{"compound": "ScNi2Si2", "space_group": "#139", "method": "r²SCAN", "ρ [g/cc]": 5.29, "ΔE vs. competing phases [meV per atom]": -48, "cohesive energy (E_coh) [eV/atom]": 5.34, "DOS at the Fermi level [per eV per atom]": 0.68}
{"compound": "LiF·2H2O", "space_group": "#5", "method": "r²SCAN+rVV10", "formation enthalpy [eV/atom]": -1.5}
{"compound": "ThMnAl", "space_group": "#129", "method": "r²SCAN", "formation enthalpy [eV/atom]": -0.2}
{"compound": "BaTe2", "space_group": "#140", "method": "GLLB-SC", "calculated difference between the direct and fundamental band gaps (GLLB-SC) [eV]": 0.75}
{"compound": "CsCu3O2", "space_group": "#194", "method": "r²SCAN", "net magnetization [μB per atom]": 0.0}
{"compound": "Cs2TlSb3", "space_group": "#194", "method": "GGA-PBEsol", "net magnetization [μB per atom]": 0.0}
{"compound": "CsCuSnAs2", "space_group": "I-4m2", "method": "r²SCAN+rVV10", "V/N [A^3/atom]": 26}
{"compound": "TiOF", "space_group": "#65", "method": "r²SCAN+rVV10", "formation enthalpy [eV/atom]": -3.4}
{"compound": "CsBaBr3", "space_group": "Pnma", "method": "r²SCAN", "calculated electronic band gap [eV]": 5.0}
{"compound": "ErScPt2", "space_group": "Fm-3m", "method": "GGA-PBE", "formation enthalpy [eV/atom]": -1.2}
{"compound": "NaFeN", "space_group": "#129", "method": "r²SCAN+rVV10", "calculated electronic band gap [eV]": 0.0}
{"compound": "Cs2LiMnO4", "space_group": "Cmc21", "method": "r²SCAN", "net magnetization [μB per atom]": 0.0}